Calculated properties

HSE06 hybrid DFT run on BN [F-43m], O on N's site next to a vacancy of B, charge +1, spin 3/2, about C3v symmetry (remark: a state with opposed spins is lower; not HSE06's ground state) finished: total spin population on the B atoms = -0.03 electrons, total spin population on the N atoms = 2.98 electrons, total spin population on the O atoms = 0.06 electrons
r2SCAN on HSE06 geometries run on 4H-silicon carbide, complex of B replacing Si and vanadium replacing Si, 4H, charge state -1, spin 1/2, hk configuration on the Si sublattice, near-C1 symmetry finished: total spin population on the B atoms = 0.02 electrons, total spin population on the C atoms = -0.06 electrons, total spin population on the Si atoms = 0.07 electrons, total spin population on the V atoms = 0.98 electrons